| Crystal | Symmetry | Theory | Interband contribution to ε2 at 0.5 eV | Interband contribution to ε2 at 0.75 eV | Interband contribution to ε2 at 1 eV | Interband contribution to ε2 at 1.25 eV | Interband contribution to ε2 at 1.5 eV | Interband contribution to ε2 at 2 eV |
|---|---|---|---|---|---|---|---|---|
| AsBi2Te3Y6 | No. 12 | r²SCAN+rVV10 | 38 | 25 | 8.7 | 3.9 | 3.2 | 5.4 |
| Ir3Ti2Y | No. 123 | r2SCAN | 53 | 44 | 34 | 25 | 29 | 31 |
| Au5GeSb4 | No. 139 | r2SCAN | 73 | 34 | 28 | 24 | 22 | 19 |
| InSc4Zn3 | No. 166 | r2SCAN | 18 | 7.5 | 9.3 | 22 | 25 | 19 |
| O3RhSr | No. 140 | r2SCAN | 22 | 9.8 | 10 | 8.4 | 14 | 12 |
| LaSc5Al4 | P4/mmm | r2SCAN | 49 | 33 | 33 | 30 | 32 | 27 |
| TiCuAuZn | F-43m | r2SCAN | 2.4 | 44 | 48 | 34 | 19 | 14 |
| Au6ScY2 | No. 12 | r2SCAN | 72 | 35 | 29 | 22 | 18 | 16 |